First-principles data

r²SCAN + spin-orbit coupling gives AgInHfS4 (space group Imma) a spin splitting ΔEVB of 0.00 meV, a k-linear spin-splitting coefficient of the valence band of 0.00 eV Å, a spin splitting of the conduction band of 0.00 meV and a coefficient α of the linear-in-k spin splitting in the conduction band of 0.00 eV Å.

r²SCAN gives K2Li2PuO4 (space group C2/m, no. 12) a V/N of 14 Å^3/atom.

r²SCAN predicts that LaPt10Bi (space group Pmmm, no. 47) has an ε″ (interband, 3 eV) of 16 and an ε″ (interband, 5 eV) of 6.6.

r²SCAN predicts that Hf2TiRh (space group P4/mmm, no. 123) has a 5d orbital population per Hf atom (occupied states) of 3.0, a centre of gravity of the occupied Hf 5d states with respect to the Fermi energy of -2.05 eV, a 3d orbital population per Ti atom (occupied states) of 2.9, a centre of gravity of the occupied Ti 3d states with respect to the Fermi energy of -1.06 eV, a 4d orbital population per Rh atom (occupied states) of 8.3 and a centre of gravity of the occupied Rh 4d states with respect to the Fermi energy of -3.12 eV.

r²SCAN predicts that SrAg5Sn7 (space group Imm2) has a minimum silver–tin bond distance d_min of 2.87 Å, a closest Ag–Ag contact distance of 2.89 Å, a closest Sn–Sn contact distance of 2.93 Å and a minimum strontium–tin bond distance d_min of 3.39 Å.

r²SCAN gives Cu2Au4AlSn (space group R-3m) a minimum gold–aluminum bond distance d_min of 2.61 Å, a minimum copper–gold bond distance d_min of 2.67 Å and a minimum gold–tin bond distance d_min of 2.84 Å.

r²SCAN gives Zr5Mn (space group Cmmm, no. 65) a bare Drude plasma energy of 3.52 eV, a smallest eigenvalue of the unscreened plasma frequency tensor of 3.08 eV, a lowest-energy plasmon of 9.88 eV, a solar energy absorption of an opaque layer of 40 %, a daylight transmittance of a 10 nm film of 16 % and a width of the photon-energy range with hyperbolic dispersion of 0.00 eV.

r²SCAN gives Sr2ZnIn8 (space group P4/mmm, no. 123) a bare Drude plasma energy of 5.42 eV, a smallest eigenvalue of the unscreened plasma frequency tensor of 4.78 eV, a lowest-energy plasmon of 11.14 eV, a plasmonic quality factor −ε1/ε2 at 633 nm of 1.4, a solar energy absorption of an opaque layer of 20 % and a daylight transmittance of a 10 nm film of 23 %.